Formula; Symmetry; Functional; Volume [Å³/atom]
V4NiRh3; Amm2, #38; GGA-PBEsol; 12.8
FeCo5Pt4; Amm2, #38; r²SCAN; 13.1
ScBiSe; P4/nmm, #129; GGA-PBEsol; 24.2
Al3In2NAs3Sb; Cm; GGA-PBEsol; 22.5